Computed values

compound	symmetry	method	elastic constant C13 [GPa]	elastic constant C33 [GPa]	elastic constant C44 [GPa]	Poisson's ratio (Hill average)	longitudinal speed of sound in a polycrystal [km/s]	transverse speed of sound in a polycrystal [km/s]
Cd3HgS3Te	R3m	vdW-DF	37.54	74.10	10.07	0.395	3.446	1.436